Task: estimate the PBEsol result for NiAl2 (I4/mmm).
Answer: volume 13.1 Å³ per atom